Simulation summary

According to hybrid DFT (HSE06), Ag₂CdSnSTe₃ in Cm has a formation energy of -0.34 eV atom⁻¹. According to r²SCAN+SOC, InGa3BBi5 in R3m has a formation energy of 0.25 eV atom⁻¹. At the DFT (r2SCAN) level, KYSTe in R3m shows a formation energy of -1.91 eV atom⁻¹. According to DFT (r2SCAN), TaMoN in P4/nmm has a formation energy of -0.88 eV atom⁻¹. At the rev-vdW-DF2 level, Lu₂CuAl₃ in P3m1 shows a formation energy of -0.43 eV atom⁻¹. At the PBEsol+D3 level, Hg₃Cd₃SeTe₅ in P3m1 shows a formation energy of -0.16 eV atom⁻¹. According to PET-MAD-S 1.6 (machine-learned potential), Ta₂VMo₂ in R3̄m has a formation energy of -0.10 eV atom⁻¹. According to DFT-PBEsol, SnSiGe₅C in Cm has a formation energy of 0.29 eV atom⁻¹. According to DFT (r2SCAN), D019 MoIr₃ has a formation energy of -0.35 eV atom⁻¹. At the r²SCAN-L level, YZrAg₄ in Cmmm (remark: doubtful: it includes the strain energy of another functional's geometry) shows a formation energy of -0.13 eV atom⁻¹. According to DFT (r2SCAN), La₂GaTe in Cmcm has a formation energy of -1.25 eV atom⁻¹. According to hybrid DFT (HSE06), BaZrAs₂O₈ in P3̄ has a formation energy of -2.28 eV atom⁻¹.